Computed values

Y3Mg3PtCuAg (P-6, hexagonal) was studied in r2SCAN, where its nearest neighbours (Mg–Cu) equals 2.70 Å, its nearest neighbours (Y–Pt) equals 2.94 Å and its nearest neighbours (Mg–Ag) equals 2.95 Å.
CsPdSe (C2/m, monoclinic) was studied in r²SCAN+rVV10, where its nearest neighbours (Pd–Se) equals 2.44 Å and its nearest neighbours (Cs–Pd) equals 3.39 Å.
Within r2SCAN, TaNi3Se4 (P-43m, cubic) is found to have a nearest neighbours (Ni–Se) of 2.41 Å and a nearest neighbours (Ta–Se) of 2.44 Å.
Rb2Sb4S7 (P21/c) was studied in r²SCAN+rVV10, where its nearest neighbours (Sb–S) equals 2.42 Å and its nearest neighbours (Rb–S) equals 3.31 Å.